Computed values

Within r²SCAN, RhAuAl<sub>2</sub> [Fm-3m] is found to have a volume of 14.5 Å³/atom.